Calculated properties

* H-terminated Si$_{0.5}$Ge$_{0.5}$(100)-(2×1) with one H per dimer atom, reaction Si-H* + SiMe3(NMe2) → Si-SiMe3* + HNMe2 (ligand exchange on a hydrogen-ended surface), 1.22 nm² cell: r2SCAN+rVV10 (remark: one random arrangement of the alloy) H-N distance at the transition state (a bond that the reaction forms) 1.02 Å, Si-Si distance at the transition state (a bond that the reaction forms) 2.58 Å, Si-H distance at the transition state (a bond that the reaction breaks) 2.60 Å, Si-N distance at the transition state (a bond that the reaction breaks) 2.30 Å, lower bound on the transition state's imaginary frequency 69 cm-1
* the reaction TiI4* → TiI3* + I* on Si/Ti-terminated C54-TiSi2(131) (axes a < b < c): harmonic transition-state theory on optB88-vdW//rev-vdW-DF2 (remark: the same calculation in rev-vdW-DF2 missed its lab check on barriers; the saddle has no imaginary mode on a rigid slab; it probably has a faster way to split) log10 of the forward rate constant in s⁻¹ (200 °C) 12.5, log10 of the forward rate constant in s⁻¹ (300 °C) 12.5, log10 of the forward rate constant in s⁻¹ (400 °C) 12.5, log10 of the backward rate constant in s⁻¹ (300 °C, per site at unit coverages) 6.5, log10 of the reaction probability per collision from the gas (300 °C) 0.0
* free pair of neutral lithium and silicon atoms, lowest electronic state found, classical scattering by the repulsive part of the potential, by centre-of-mass energy: scalar-relativistic PBE0 (remark: not checked against measurements) momentum-transfer cross section (at 100 eV) 1.36 Å², momentum-transfer cross section (at 300 eV) 0.649 Å², momentum-transfer cross section (at 1000 eV) 0.219 Å², momentum-transfer cross section (at 3000 eV) 0.0659 Å²
* w-InN, substitutional H impurity at the N site (H$_{N}$), charge +2, no free-carrier scattering, 1e20 defects/cm³, 300 K, relaxation-time approximation: HSE06 (partly with r2SCAN force constants) + T-matrix and Boltzmann transport (remark: the same calculation in r2SCAN missed its lab check on dopants that give free carriers; the defect's scattering is probably a little low; rough, as an atom is too loosely held to be harmonic) phonon frequency (below which 50% of the heat is carried) 2.0 THz, phonon mean free path (below which 50% of the heat is carried) 79 nm
* bare Ru(0001), reaction HfCp(NMe2)3 → Hf(C5H5)(NMe2)2* + NMe2* (HfCp(NMe2)3 = (cyclopentadienyl)tris(dimethylamido)hafnium) at a full inhibitor layer of methanethiol (bound by MeSH → CH3S* + ½ H2; 6.3 per nm²), 1.57 nm² cell, gas at 10 Pa: transition-state theory on rev-vdW-DF2//r2SCAN+rVV10 (remark: not checked against measurements; from a constrained structure, not a true saddle; with estimated vibrations) log10 of the rate constant of the reaction from the adsorbed state in s⁻¹ (250 °C) -29.2
* reaction AlH2(Cp)* → AlH2* + (Cp)* on Al-terminated Al3Ta(110): RPBE//rev-vdW-DF2 (remark: this method puts whole depositions too far uphill) reaction energy (each species adsorbed separately) 0.62 eV
* 2H-MoS$_{2}$ (P63/mmc) with a substitutional Nb_Mo density of 7.7×10²⁰ cm⁻³ (4.17% of the Mo sublattice), bulk layered crystal, periodic array of neutral dopants, at the undoped r2SCAN+rVV10 lattice, no spin-orbit coupling: r2SCAN on r2SCAN+rVV10 geometries (remark: not checked against measurements) energy of the conduction valley at K relative to the band edge (undoped host) 0.064 eV, change on doping in the energy of the conduction valley at K relative to the band edge 0.025 eV
* zinc–oxygen bond breaking in Zn(OH)(H$_{2}$O)$_{2}$–OIn(OH)$_{2}$(H$_{2}$O) on reaction with H$_{3}$PO$_{4}$ in water (cluster model of an oxide of indium, gallium, zinc or tin, for example IGZO or ITO), 3 further explicit waters, etchant at 1 mol/L, a path on which the metal first binds the new group: ωB97M-V/SMD//B3LYP-D4 (remark: this method missed its lab check; the change with temperature is unreliable; the metal has fewer neighbors than in many solids, so may react far more easily than its film; the metal may hold too few waters; ωB97M-V's barriers on metals are below measured ones; forms with a further bridge, which can be much lower, were left out) Gibbs energy barrier at 80 °C (largest rise from the reactants or any minimum reached first) 33.8 kJ/mol, log10 of the Eyring rate per bond in s⁻¹ (80 °C, 1 mol/L of etchant) 7.9, Gibbs energy barrier at 160 °C (largest rise from the reactants or any minimum reached first) 34.8 kJ/mol, log10 of the Eyring rate per bond in s⁻¹ (160 °C, 1 mol/L of etchant) 8.8